r²SCAN+D4 run on C2H6Hg2O6Te2 (C2/c), under an applied pressure of 6 GPa finished: volume = 10.3 Å³ per atom
GAM run on CdHg3S4 (R3m), -1.2% uniaxial strain along [11-20] finished: volume = 27.7 Å³ per atom
DFT (PBEsol) run on Cd5Be3S7Te (Cm), -1% axial strain in the [010] direction finished: hole mass (harmonic mean over directions) = 0.506 m_e, energy relative to the unstrained cell = 0.523 meV/atom, uniaxial stress, positive in tension = -0.684 GPa
r²SCAN+SOC run on Sr3MgO (Pm-3m) finished: density of states within about 0.2 eV of the Fermi level = 0.708 states/eV per atom